## W at an Al site of the [-111] Σ7 (321) symmetric tilt grain boundary in NiAl with the CsCl structure, solute on the Al site 1.1 Å away from the interface plane, boundary area of 0.92 nm² per solute atom
DFT-r2SCAN results
remark: not checked against measurements
energy change on moving the solute from a substitutional site in bulk NiAl to the segregation site: -0.41 eV